r2SCAN run on B2 rhodium aluminide(110) surface [Pm3̄m], 12.7 Å thick film finished: WF = 4.95 eV
PBE+D3 run on monoclinic La2 O6 Se1 [C2/c] finished: electron effective mass m* = 0.71 m_e